r2SCAN run on SnBe2GeAs4 in I-4 (remark: signs depend on the cell's orientation) finished: 63 component of the linear electro-optic tensor r = -1.45 pm/V, 41 component of the linear electro-optic tensor r = -1.09 pm/V, 51 component of the linear electro-optic tensor r = 0.29 pm/V, 13 component of the linear electro-optic tensor r = 0.21 pm/V
r2SCAN run on ZrSrSi2O7 in C2 (remark: signs depend on the cell's orientation) finished: 41 component of the linear electro-optic tensor r = 2.76 pm/V, 43 component of the linear electro-optic tensor r = -1.95 pm/V, 32 component of the linear electro-optic tensor r = -1.62 pm/V, 22 component of the linear electro-optic tensor r = 1.28 pm/V, 52 component of the linear electro-optic tensor r = 1.05 pm/V, 63 component of the linear electro-optic tensor r = 0.87 pm/V
r2SCAN run on KIO2F2 (potassium difluoroiodate) in Pca21 (remark: signs depend on the cell's orientation) finished: 33 component of the linear electro-optic tensor r = 6.93 pm/V, 42 component of the linear electro-optic tensor r = 1.70 pm/V, 13 component of the linear electro-optic tensor r = 0.88 pm/V, 23 component of the linear electro-optic tensor r = 0.58 pm/V, 51 component of the linear electro-optic tensor r = 0.36 pm/V
r2SCAN run on GaAuTi in F-43m (remark: signs depend on the cell's orientation) finished: 41 component of the linear electro-optic tensor r = -0.38 pm/V